Computed values

Calculations on TaSi2 (space group I4/mmm) with BLYP yield a D(EF) of 0.282 states/eV per atom and an avg. Fermi velocity vF of 7.670 10⁵ m/s.
Calculations on Ni2GaAs (space group Pmn2_1) with DFT-PBE (remark: doubtful) yield a D(EF) of 0.407 states/eV per atom.
With DFT-PBE, we obtain for the (11-20) surface of ScNbC2 (space group R-3m) (6.4 Å thick film) a D(EF) of 0.160 states/eV per atom.
Calculations on the (110) surface of B2 MgSc (space group Pm-3m) (5.0 Å film) with DFT (LDA) (remark: doubtful) yield a D(EF) of 1.568 states/eV per atom.
Calculations on an isolated sheet of TaMoSe4 (space group Cm) (thickness 1 layer) with MS2 yield a D(EF) of 0.518 states/eV per atom.
With DFT-PBE, we obtain for the (010) surface of Ni2AlAs (space group Pmn2_1) (10.8 Å thick film) a D(EF) of 0.577 states/eV per atom.
Calculations on AgInTe2 (space group R3m) with r2SCAN+D3(BJ) yield a D(EF) of 0.116 states/eV per atom.
With DFT-r2SCAN, we obtain for the (010) surface of PtNiSi2 (space group Pmn2_1) (16.2 Å thick film) a D(EF) of 0.404 states/eV per atom.
With DFT (LDA), we obtain for GaAl7 (space group R-3m) a D(EF) of 0.426 states/eV per atom.
Calculations on Rh (space group Fm-3m) with SCAN yield a D(EF) of 1.170 states/eV per atom and an avg. Fermi velocity vF of 6.685 10⁵ m/s.
Calculations on the (001) surface of Ir2Al9 (space group P2_1/c) (4.4 Å thick film) with DFT-r2SCAN yield a D(EF) of 0.456 states/eV per atom.
Calculations on an isolated sheet of MnFeCl4 (space group C2/m) (thickness 1 layer) with rVV10 yield a D(EF) of 0.815 states/eV per atom, a spin polarization near the Fermi level of -100 % and a largest local spin magnetic moment μ_spin of 4.346 Bohr magnetons.
With WC, we obtain for a slab model of the (010) surface of PtNiGeSi (approx. thickness 12 Å, Ru instead of the outermost Pt) a D(EF) of 0.488 states/eV per atom.
With DFT-r2SCAN, we obtain for the (001) surface of CoB (space group Pnma) (3.9 Å thick film) (remark: doubtful) a D(EF) of 0.845 states/eV per atom.
Calculations on the (001) surface of CoPdSi2 (space group P21) (9.2 Å film) with DFT (LDA) yield a D(EF) of 0.612 states/eV per atom.
With rSCAN, we obtain for BaSi (space group Cmcm) a D(EF) of 0.256 states/eV per atom.
Calculations on the (001) surface of W2Re (space group Fmmm) (6.6 Å thick film) with revPBE yield a D(EF) of 0.954 states/eV per atom.
With vdW-DF2, we obtain for an isolated sheet of Sn3SiGeC3 (space group P3m1) (thickness 1 layer) a D(EF) of 0.189 states/eV per atom.
With DFT-PBEsol, we obtain for a slab model of the (001) surface of ZnSnO3 (approx. thickness 12 Å, Se instead of the outermost O) a D(EF) of 0.100 states/eV per atom.
With PBE+D3(BJ), we obtain for InGaSbAs (space group R3m) a D(EF) of 0.103 states/eV per atom.
Calculations on the (010) surface of ZrNb2 (space group Fmmm) (9.9 Å thick film) with DFT-PBEsol (remark: doubtful) yield a D(EF) of 1.544 states/eV per atom.
Calculations on the (100) surface of TiNbS4 (space group Cmmm) (12.5 Å thick film) with DFT-PBE yield a D(EF) of 0.575 states/eV per atom.
Calculations on the (010) surface of marcasite FeTe2 (12.5 Å thick film) with RPBE (remark: doubtful) yield a D(EF) of 0.550 states/eV per atom.
With DFT (LDA), we obtain for the (010) surface of WCu (space group Cmme) (8.2 Å thick film) (remark: doubtful) a D(EF) of 0.704 states/eV per atom.